DFT results

Crystal & Symmetry & Case & Theory & Remark & Result \\
\hline
otherwise H-covered Ge(110) & - & band of the rock of BH2 bonded to two Ge (mixed with the twist of BH2 bonded to two Ge; one mode per cell) at the reacting site after the step B2H6(g) → BH3* + BH3(g) (at two bonded surface atoms (bare Ge and bare Ge)), 1.4 nm² cell & r2SCAN+rVV10 & the product may have lower forms & ω$_{harm}$ 619 cm^-1; harmonic frequency with H replaced by D 466 cm^-1 \\
4H-silicon carbide & P6$_{3}$mc & N in an interstitial position adjacent to S incorporated on the C sublattice ($\mathrm{N_{i}}$–$\mathrm{S_{C}}$), 4H polytype, charge +1, C1 symmetry, local vibrational mode: the highest of 2 found about its light atoms, an asymmetric C-N-Si stretch & RPBE at r2SCAN's lattice & - & harmonic vibrational wavenumber 1288 cm^-1 \\
β-Si3N4(0001) with 6.0 NH2 and 6.0 NH per nm² & - & band of the symmetric N-H stretch of NH2 bonded to Hf (the lower in wavenumber of 2 such; one mode per cell) at the reacting site after the step N-HfCl2(NH2)* + NH3 → N-HfCl(NH2)2* + HCl (earlier: HfCl4 binds at N-H and loses Cl as HCl, then NH3 replaces the grafted group's Cl with NH2, releasing HCl), 1.5 nm² cell & DFT (PBEsol) & such values missed their lab check in r2SCAN+rVV10; the product may have lower forms & ω$_{harm}$ 3344 cm^-1 \\
amorphous InGaZnO$_{4}$ surface model (OH coverage = 6.9 nm⁻²) & - & band of the rock of CH3 bonded to C (mixed with the O-C stretch of CH2 bonded to C and O; C-C stretch of CH3 bonded to C; the 2nd highest in wavenumber of 3 such; 3 modes per cell) at the reacting site after the step O-H* + Si(OEt)4 → O-Si(OEt)3* + EtOH, simulation cell of 1.2 nm² & DFT (PBEsol) & such values missed their lab check in r2SCAN+rVV10; one small patch, and a learned potential made the glass; the product may have lower forms & intensity-weighted average harmonic wavenumber 1093 cm^-1 \\
Si(100)-(2×1) surface made up of H–Si–Si–NH$_{2}$ dimers with all NH$_{2}$ groups on one side of the row & - & loss peak (mostly the Si-H stretch of SiH bonded to three Si) in the infrared difference spectrum (after less before, reacting groups only, field normal to the surface, 20 cm-1 line width) of the step N-H* + Hf(NEtMe)4 → N-Hf(NEtMe)3* + HNEtMe, simulation cell of 1.2 nm² & r2SCAN+rVV10 & the product may have lower forms & ω$_{harm}$ 2123 cm^-1 \\
α-cristobalite SiO2(101) with 4.9 single silanols per nm² & - & band of the Si-O stretch of OH bonded to Si (mixed with the bend of OH bonded to Si; motion of the slab's own bonds; the lower in wavenumber of 2 such; one mode per cell) at the reacting site after the step O-SiMe3* + BCl3 → O-BCl2* + SiMe3Cl (earlier: SiMe3(NMe2) binds at O-H and loses NMe2 as HNMe2), 1.6 nm² cell & DFT (PBEsol) & such values missed their lab check in r2SCAN+rVV10; the product may have lower forms & ω$_{harm}$ 881 cm^-1 \\
bare α-Al2O3(0001) & - & band of the Al-F stretch of F bonded to Al (one mode per cell) at the reacting site after the step MoF6 → MoF5* + F*, 1.4 nm² cell & rev-vdW-DF2 & such values missed their lab check in r2SCAN+rVV10; the product may have lower forms & ω$_{harm}$ 793 cm^-1 \\
amorphous HfO$_{2}$ surface model (OH coverage = 6.7 nm⁻²) & - & band of the rock of CH3 bonded to Si (the 3rd highest in wavenumber of 3 such; one mode per cell) at the reacting site after the step O-H* + SiMe3(NMe2) → O-SiMe3* + HNMe2, simulation cell of 1.2 nm² & rev-vdW-DF2 & such values missed their lab check in r2SCAN+rVV10; one small patch, and a learned potential made the glass; the product may have lower forms & ω$_{harm}$ 651 cm^-1 \\